Calculated properties

[HSE06 (relaxed in HSE06) + transition-state theory with r2SCAN prefactors] interstitial H in amorphous InGaZnO4 (cooled at 270 K/ps), 168-atom sample no. 7 (remark: a learned potential made the glass; the activation energy is too high, to judge by measurements): activation energy of the defect's diffusivity (charge +1, 100 to 400 °C) = 1.29 eV, log10 of the diffusivity's Arrhenius prefactor in cm²/s (charge +1, 100 to 400 °C) = -0.5